DFT results

With TPSS, we obtain for MnBi2Se4 in R-3m (remark: doubtful: it includes the strain energy of another functional's geometry) an E_f of -0.43 eV/atom. With revPBE, we obtain for Y₂InBN₄ in Cm (remark: doubtful: it includes the strain energy of another functional's geometry) an E_f of -0.77 eV/atom. Calculations on Pt4SiGe3 in Pm with MACE-MPA-0 (machine-learned potential) yield an E_f of -0.53 eV/atom. Calculations on Al2CO in Ima2 with SevenNet-l3i5+D3(BJ) (machine-learned potential) yield an E_f of -1.23 eV/atom.